Formula	Symmetry	Functional	Remark	Result
Ir2 Ni1 W1	#139	r2SCAN	-	interband ε2 (3 eV) 37; interband ε2 (5 eV) 10
SrLaAuO3	Cmcm	r2SCAN	elastically unstable	elastic constant (C44) -12.2 GPa; elastic constant (C55) 31.8 GPa; elastic constant (C66) 25.0 GPa